Computed values

[r²SCAN+U] NiCr3O6 (P-1): volume = 9.7 Å³ per atom
[r2SCAN] CaAl₅P₃ (Pm, monoclinic): volume = 21.5 Å³ per atom
[r2SCAN] NaCl-type RaO: volume = 23.5 Å³ per atom
[r2SCAN] KTiCd5 (P21/m): volume = 28.2 Å³ per atom
[r²SCAN+rVV10] VTe (P63/mmc): volume = 23.0 Å³ per atom
[r2SCAN] CaCoN (P42/mmc): volume = 14.9 Å³ per atom
[r2SCAN] PdHfO4 (Pca21): volume = 11.3 Å³ per atom
[r2SCAN] Cr₂NiIn (P2₁/m, monoclinic): volume = 14.7 Å³ per atom
[PBEsol] ScTi₄Cu₈Zn₃ (Pm3̄m, cubic): volume = 13.5 Å³ per atom
[r2SCAN] HfMnB4 (Pbam): volume = 8.8 Å³ per atom
[HSE06] Ag₂NiF₄ (Pbam, orthorhombic): volume = 13.8 Å³ per atom
[r²SCAN+rVV10] NbTeF₂ (P1̄, triclinic): volume = 18.7 Å³ per atom
[r2SCAN] AlGe₂MoN₅ (Imm2, orthorhombic): volume = 10.9 Å³ per atom
[r2SCAN] CuBe₂WN₃ (R3m, rhombohedral): volume = 9.0 Å³ per atom
[r²SCAN+rVV10] La₂Ni₂Te₅ (Pbam, orthorhombic): volume = 26.5 Å³ per atom
[r2SCAN] SrCuZnF₇ (C2/c, monoclinic): volume = 12.1 Å³ per atom